Calculated properties

1. thermal ALD of HfSi on Si-terminated HfSi(210) (axes b < c < a) from Hf(CH3O)(MeCp)2(CH3), then SiH3N(CH3)2, doses: 10 Pa for 2 s then 100 Pa for 10 s, with 5 s purges: a mean-field microkinetic model on rev-vdW-DF2 (worse than guessing on published processes) (remark: this model missed its lab check; the model has no sink for the precursor's carbon, so any that stays limits growth; no growth of HfSi, with solid SiC favoured; that may be false, as this functional puts deposition too far uphill) net Hf growth per cycle at 100 °C 0.00 atoms/nm², net Si growth per cycle at 100 °C 0.00 atoms/nm², net Hf growth per cycle at 200 °C 0.00 atoms/nm², net Si growth per cycle at 200 °C 0.00 atoms/nm², net Hf growth per cycle at 300 °C 0.00 atoms/nm², net Si growth per cycle at 300 °C 0.00 atoms/nm²